Simulation summary

r2SCAN+rVV10 run on CaInAs (P4/nmm) finished: bare conduction-electron plasma energy Ep = 3.56 eV, lowest principal unscreened plasma frequency = 2.37 eV, ħω of the lowest plasmon = 12.85 eV, opaque-surface solar absorptance α_sol = 58 %, luminous transmittance T_lum for a 10 nm thin film = 44 %, bandwidth of hyperbolic dispersion = 0.00 eV
r2SCAN+rVV10 run on Tl2Pm2US6 (C2/m) finished: effective hole mass parallel to b = 14 m_e, effective hole mass 12° away from the [101] direction = 30 m_e, effective hole mass 6° away from the [10−1] direction = 41 m_e
r2SCAN+rVV10 run on C16H13Cl3N2O3S (P-1) finished: C–S nearest-neighbor distance = 1.72 Å
r2SCAN+rVV10 run on Cs2AgMnS4 (Fddd) finished: volume per atom = 29 Å^3/atom